crystal, system, theory, remark, O 1s XPS binding energy shift (initial-state approximation) referenced to the mean of all O sites in the defect-free film [eV], change in the atom's initial-state O 1s binding energy on introducing the defect [eV]
low-density non-crystalline InGaZnO4 (mass density 5.53 g/cm³), "O atom (bonded to 2 Ga and 1 Zn; 2.81 Å from the defect) at an O vacancy holding two H (charge +2; as one H on metal and a hydroxyl; the missing O was bonded to 1 In and 2 Ga; nearest metals Ga at 1.7 Å, In at 2.2 Å, Ga at 2.5 Å, Zn at 3.0 Å and Ga at 3.5 Å)", r²SCAN, "not checked against measurements; a learned potential made the glass; without the cell's charged background, about 0.2 eV higher per unit of positive charge; with the core hole its sign may differ", 0.27, -0.03